Simulation summary

monoclinic ZrO2 (space group P21/c), substitutional calcium on the zirconium site next to substitutional nitrogen on the oxygen site, charge +2, spin 1/2, on the O site with 3 Zr at a mean 2.09 Å, about C1 symmetry, nucleus: O with 4 Zr at 2.11 to 2.29 Å, 2.56 Å from the atom with the most spin by r2SCAN on HSE06 geometries (remark: in a test radical the isotropic part was over 25% off the all-electron value) => a_iso(¹⁷O) -9.89 MHz, axial component of the ¹⁷O hyperfine tensor, (A∥ − A_iso)/2 -3.11 MHz
rocksalt MgO, substitutional boron on the magnesium site next to substitutional boron on the magnesium site, charge -1, spin 1/2, about C2v symmetry, nucleus: O with 5 Mg at 1.91 to 2.06 Å, 2.54 Å from the atom with the most spin, mean of 2 alike by hybrid DFT (HSE06) => a_iso(¹⁷O) -103 MHz, axial component of the ¹⁷O hyperfine tensor, (A∥ − A_iso)/2 -12.2 MHz, oxygen-17 quadrupole coupling constant (QCC) 2.24 MHz, asymmetry of the EFG tensor 0.35, Voronoi spin population of the atom 0.081 electrons, integrated s spin density inside the atomic PAW sphere 0.011 electrons
monoclinic HfO2 (space group P21/c), Sr on Hf's site next to interstitial Cu, charge 0, spin 1/2, about C1 symmetry, nucleus: O with 1 Cu at 1.92 Å and 3 Hf at 2.13 to 2.20 Å, 1.92 Å from the atom with the most spin by r2SCAN on HSE06 geometries (remark: in a test radical the isotropic part was over 25% off the all-electron value) => a_iso(¹⁷O) -38.1 MHz, axial component of the ¹⁷O hyperfine tensor, (A∥ − A_iso)/2 -19.0 MHz
HfZrO4 (space group Pc), Ga on Hf's site next to interstitial H, polar orthorhombic phase, Hf and Zr in alternate (001) planes, charge -1, spin 1/2, about C1 symmetry, nucleus: O with 1 Ga at 1.87 Å, 1 Hf at 2.08 Å and 1 Zr at 2.13 Å, 1.87 Å from the atom with the most spin by DD-PBE0 on HSE06 geometries (remark: this charge is never the stable one) => a_iso(¹⁷O) -57.6 MHz, axial component of the ¹⁷O hyperfine tensor, (A∥ − A_iso)/2 -9.01 MHz, oxygen-17 quadrupole coupling constant (QCC) -3.30 MHz, Voronoi spin population of the atom 0.057 electrons
α-Al2O3, substitutional gallium on the aluminum site next to substitutional nitrogen on the oxygen site, charge 0, spin 1/2, about C1 symmetry, nucleus: O with 4 Al at 1.87 to 2.02 Å, 2.66 Å from the atom with the most spin by r2SCAN on HSE06 geometries (remark: in a test radical the isotropic part was over 25% off the all-electron value) => a_iso(¹⁷O) -17.6 MHz, axial component of the ¹⁷O hyperfine tensor, (A∥ − A_iso)/2 -8.31 MHz